Al6AsP5 [Cm] was studied in GGA-PBEsol, where its mean interatomic distance between phosphorus and its 4 nearest neighbouring atoms equals 2.373 Å and its mean interatomic distance between arsenic and its 4 nearest neighbouring atoms equals 2.440 Å.
Within GGA-PBE, CsH2PO4 [P21/m] is found to have a mean interatomic distance between phosphorus and its 4 nearest neighbouring atoms of 1.557 Å.